Computed values

| Formula | Space group | System | Method | Remark | me* [m₀] |
|---|---|---|---|---|---|
| PbSnCl4 | C2/m | - | DFT (PBEsol) | - | 0.78 |
| VNi2AlO6 | R3, No. 146 | - | BLYP | doubtful | 1.73 |
| LuIn2GaO6 | P-6m2, No. 187 | - | DFT (PBE) | - | 0.20 |
| Ba2SrTi3O9 | P4/mmm, No. 123 | under uniaxial strain of -3% in the [100] direction | DFT (r2SCAN) | - | 0.64 |
| Li2In2SSe3 | C2, No. 5 | - | PW91 | - | 0.23 |
| W2TeO9 | Cmmm | at 5 GPa | DFT (PBE) | doubtful | 0.26 |
| La2Mn2O7 | Fd-3m, No. 227 | at the lattice parameters of Y2Mn2O7 | DFT (PBEsol) | - | 0.63 |
| ScBi2FeO6 | R3, No. 146 | - | DFT (PBEsol) | doubtful | 3.40 |
| InAl7N8 | P4/mmm, No. 123 | +3% (001) biaxial strain, out-of-plane dimension fixed | DFT (PBEsol) | doubtful | 0.46 |
| MoSSe | P-6m2, No. 187 | - | DFT-LDA | doubtful | 0.62 |
| SrYGaO4 | I4mm, No. 107 | - | DFT (PBEsol) | - | 0.56 |
| MgGeO3 | C2/m | -2% biaxial strain in the (001) plane | DFT (PBEsol) | - | 0.34 |